Formula  Space group  Functional  Remark  Result
ZnMgGeO4  Imma  GAM  -  mean electronic dielectric constant ε∞ 3.674; static refractive index n(0) averaged over directions 1.917
La2ZnO4  C2/m  DFT-PBEsol  -  mean electronic dielectric constant ε∞ 4.262; static refractive index n(0) averaged over directions 2.064
Li2Na2Cs4Te3Se  Fmm2  DFT-PBEsol  -  mean electronic dielectric constant ε∞ 4.556; static refractive index n(0) averaged over directions 2.134
Zn2BeTe2Se  Cm  DFT-PBEsol  -  mean electronic dielectric constant ε∞ 8.074; static refractive index n(0) averaged over directions 2.841
K2RbOCl  P4/mbm  DFT-PBEsol  doubtful  mean electronic dielectric constant ε∞ 2.919; static refractive index n(0) averaged over directions 1.708
SnSi5C6  R3  DFT-PBEsol  -  mean electronic dielectric constant ε∞ 7.638; static refractive index n(0) averaged over directions 2.764
Mg4HgCdS4Se2  Pm  DFT-PBEsol  doubtful  mean electronic dielectric constant ε∞ 5.666; static refractive index n(0) averaged over directions 2.380
NaAgGa2Se4  I-4  SOGGA  doubtful  mean electronic dielectric constant ε∞ 7.372; static refractive index n(0) averaged over directions 2.715
CdGeBr4  C2/m  N12  doubtful  mean electronic dielectric constant ε∞ 4.817; static refractive index n(0) averaged over directions 2.195
Cd2SnCaO4  Pmm2  DFT-PBEsol  -  mean electronic dielectric constant ε∞ 5.626; static refractive index n(0) averaged over directions 2.372
Be2Ge2PAs3  C2  DFT (LDA)  doubtful  mean electronic dielectric constant ε∞ 12.28; static refractive index n(0) averaged over directions 3.504
Au3Rb2CsSb2  R-3m  DFT-PBEsol  doubtful  mean electronic dielectric constant ε∞ 9.200; static refractive index n(0) averaged over directions 3.033
HgBe3Te3S  R3m  DFT-PBEsol  doubtful  mean electronic dielectric constant ε∞ 8.993; static refractive index n(0) averaged over directions 2.999
ZrHfSiGeO8  I-4m2  SOGGA  -  mean electronic dielectric constant ε∞ 4.249; static refractive index n(0) averaged over directions 2.061; optical anisotropy Δn (ne − no) 0.084